DFT results

rubidium silver rhodium chloride (Rb₂AgRhCl₆) in Fm3̄m, (110) surface, slab thickness = 14.0 Å | DFT-HSE06 | calculated minimum direct energy gap: 1.800 eV
Y3PdIn2Al3 in P-62m, (10-10) surface, 18.5 Å film | vdW-DF3-opt2 | vacuum work function: 3.73 eV
ordered Bi₂S₂.₅Se₀.₅ in C2/m | PET-OMat-S+D3(BJ) (machine-learned potential) | frequency of the lowest Γ-point optical mode (negative values denote imaginary frequencies): 12.70 1/cm
intermetallic Pt₄Cu in C2/m, Fe-for-Cu substitution, site fraction 1/6 | DFT-PBEsol | spin polarisation near the Fermi level: -3.62 % | total spin magnetic moment of the cell: 4.618 μB | max. atomic spin moment ms: 3.189 μB
ZnCuRhY₃Mg₃ in P3, neutral Rh-on-Mg antisite defect, calculated in a cell of 27 atoms | r2SCAN+SOC | density of states within about 0.4 eV of the Fermi energy: 0.707 states/eV per atom
B2 neptunium arsenide | DFT-PBEsol | density of states within about 0.2 eV of the Fermi energy: 2.256 states/eV per atom | ⟨vF⟩: 1.350 10⁵ m/s | spin polarisation near the Fermi level: 90.59 % | max. atomic spin moment ms: 3.755 μB; vs experimental value: NpAs (NaCl type, Fm-3m): ordered moment = 2.5 μB (for Np)
A15 Nb₃Si in Pm3̄n, Cd-for-Nb substitution, site fraction 1/24 | DFT-PBEsol | density of states within about 0.4 eV of the Fermi energy: 0.852 states/eV per atom
titanium tin oxide (Ti₆Sn₂O) in Fm3̄m, (111) surface, slab thickness = 19.1 Å | DFT (LDA) | density of states within about 0.2 eV of the Fermi energy: 1.287 states/eV per atom
LaFeAl2O6 in R3, neutral Al vacancy (site 1 of 2), 40-atom cell | r2SCAN+rVV10 (remark: not the ground state) | calculated largest gap near EF: 0.825 eV | calculated E_gap (HOMO-LUMO): 0.000 eV
cobalt silicide (Co₃Si) in Cmcm, (001) surface, slab thickness = 5.5 Å | PBEsol+DMFT | calculated E_gap: 0.00 eV; vs experimental value: bulk Co3Si (phase not stated): band gap = 0 eV (metallic, no gap)
antiperovskite PbYb₃O, Sc-for-Yb substitution, x_Sc = 16.7% | optB86b-vdW | density of states within about 0.4 eV of the Fermi energy: 0.466 states/eV per atom
intermetallic IrRh₂NiAl₄ in R3̄m, neutral Ni-on-Ir antisite defect, calculated in a cell of 32 atoms | r2SCAN-L | density of states within about 0.4 eV of the Fermi energy: 0.491 states/eV per atom
intermetallic CoCuAl (100) surface in P2₁/m, slab thickness = 11.5 Å | DFT (LDA) (remark: doubtful: it includes the strain energy of another functional's geometry) | surface energy σ: 2.26 J/m^2
Hf4PdCu in P4/mmm, neutral Pd-on-Cu antisite, 54-atom cell, from the pure elements | r2SCAN+SOC (remark: doubtful: it includes the strain energy of another functional's geometry) | energy of formation: -1.07 eV
intermetallic CoPtCu₂ in I4/mmm | PET-OMat-S (machine-learned potential) | Voigt–Reuss–Hill shear modulus: 55.18 GPa | Hill Young's modulus EH: 149.2 GPa | C11: 213.3 GPa | C12: 145.9 GPa | C13: 148.0 GPa | C33: 199.5 GPa
Hf2CrIn in P4/mmm, (110) surface, 6.9 Å film | DFT-HSE06 (remark: doubtful: it includes the strain energy of another functional's geometry) | surface energy σ: 1.42 J/m^2
iron cobalt silicide (FeCoSi) in Pnma, Al-for-Si substitution, site fraction 1/8 | HISS (remark: doubtful: the cell isn't fully relaxed) | density of states within about 0.4 eV of the Fermi energy: 0.154 states/eV per atom | spin polarisation near the Fermi level: 21.96 % | total spin magnetic moment of the cell: 33.87 μB | max. atomic spin moment ms: 3.243 μB
Fe₂CaSiP in I4mm, neutral Si monovacancy, calculated in a cell of 25 atoms | HSEsol (remark: doubtful: the cells may be in different spin or electronic states, so their differences needn't come from the stated change) | density of states within about 0.4 eV of the Fermi energy: 0.237 states/eV per atom | total spin magnetic moment of the cell: 26.1 μB
ordered Si₀.₅Ge₀.₅ in Amm2, (101̄0) biaxial strain, ε∥ = +1.5% | DFT-PBEsol | a-axis length: 13.06 Å | lattice parameter b: 3.981 Å | unit cell dimension c: 6.744 Å
Ta3Fe7CoSn in R3m | PBEsol+DMFT | maximum long-time d-shell magnetic moment in the paramagnetic phase: 0.912 μB | largest instantaneous d-shell moment m_inst: 1.966 μB | ratio of the quasiparticle effective mass to the band mass: 1.996
yttrium niobium iridium antimonide (YNbIr₂Sb₂) in Pmn2₁ | PET-MAD-S 1.6+D3(BJ) (machine-learned potential) | frequency of the lowest Γ-point optical mode (negative values denote imaginary frequencies): 60.02 1/cm
AlIn₄P₃Sb₂ in Imm2 | PET-MAD-S 1.6 (machine-learned potential) | volume: 28.0 A^3/atom
zinc vanadium oxide (ZnV₂O₄) in I4₁/amd, Ni-for-vanadium substitution, site fraction 1/8 | DFT-HSE06 (remark: not the ground state) | energy of substitution: 2.73 eV
rock-salt SnAs in Fm-3m, neutral H interstitial, 32-atom cell, Sn-rich | PET-OMat-S (machine-learned potential) | energy of formation: 0.89 eV